DFT results

At the PBE level, CaSrSTe(11$\bar{2}$0) (R3m) (8.8 Å thick film) shows an ionization potential (IP) of 4.39 eV. According to PBEsol, the (100) surface of SiGe (Ama2) (5.9 Å film, hydrogen-capped) has an ionization potential (IP) of 4.69 eV. According to r²SCAN+D3(BJ)-ATM, a 2D sheet of GaTeCl (Pnnm) (2-layer stack) has an ionization potential (IP) of 6.82 eV. At the PBEsol level, Sn$_{2}$PbSSe$_{2}$(10$\bar{1}$0) (P$\bar{3}$m1) (14.5 Å thick film) shows an ionization potential (IP) of 4.51 eV. According to PBEsol, CuAgS(0 1 0) (Cmcm) (10.1 Å thick film) has an ionization potential (IP) of 4.86 eV. According to PBE, Bi$_{2}$Mg$_{2}$Sr(11$\bar{2}$0) (P$\bar{3}$m1) (9.7 Å thick film) has an ionization potential (IP) of 4.07 eV. At the r²SCAN+rVV10 level, a 2D sheet of alpha-TiCl$_{3}$ (R$\bar{3}$) (1-layer slab) shows an ionization potential (IP) of 5.57 eV. At the TPSS level, the (010) surface of SnGe2Te3 (Cm) (4.3 Å film) shows an ionization potential (IP) of 4.65 eV. According to LAK, a 2D sheet of Sb$_{4}$SeTe$_{5}$ (C2/m) (2-layer stack) has an ionization potential (IP) of 4.67 eV. According to PBEsol, the (11-20) surface of CsRbH2 (R-3m) (10.7 Å film) has an ionization potential (IP) of 2.96 eV. According to PBE, ZrHfO$_{4}$(0 1 0) (P2$_{1}$/m) (5.4 Å thick film) has an ionization potential (IP) of 5.86 eV. At the rev-vdW-DF2 level, a slab cut parallel to the (100) plane of ZnO (~11 Å thick, outermost Zn replaced by Cd) shows an ionization potential (IP) of 5.80 eV. At the HSE06@PBE level, Mg$_{4}$SiGe(11$\bar{2}$0) (R$\bar{3}$m) (9.0 Å thick film) shows an ionization potential (IP) of 4.02 eV. According to HSEsol, a sheet of Ga6TeSe5 (remark: doubtful) has an ionization potential (IP) of 6.11 eV. According to HSE06@PBE, SnGe$_{2}$SeTe$_{2}$(0 1 0) (Cm) (4.2 Å thick film) has an ionization potential (IP) of 4.86 eV. At the HSE06 level, the (110) surface of CdO (F-43m) (9.1 Å film) shows an ionization potential (IP) of 6.56 eV. At the HSEsol level, AlGaSc$_{2}$N$_{4}$(11$\bar{2}$0) (P3m1) (8.3 Å thick film) shows an ionization potential (IP) of 5.12 eV. According to LDA, a 2D sheet of As (biaxial strain ε$_{∥}$ = +2%) has an ionization potential (IP) of 4.33 eV. According to PBEsol, AlGa$_{2}$N$_{3}$(11$\bar{2}$0) (P3m1) (6.3 Å thick film) has an ionization potential (IP) of 5.83 eV. At the HSE06@PBE level, the (100) surface of GeSe2 (Fdd2) (6.9 Å film) shows an ionization potential (IP) of 5.76 eV. According to r²SCAN, GaInPAs(0 1 0) (Cm) (6.2 Å thick film) has an ionization potential (IP) of 5.57 eV. At the r²SCAN level, BiMg$_{2}$(0 1 0) (Amm2) (3.5 Å thick film) shows an ionization potential (IP) of 3.89 eV. At the LDA level, Ga$_{5}$P$_{2}$As$_{3}$(11$\bar{2}$0) (R3m) (6.0 Å thick film) shows an ionization potential (IP) of 5.28 eV. At the r²SCAN level, a 2D sheet of PbSe shows an ionization potential (IP) of 4.52 eV.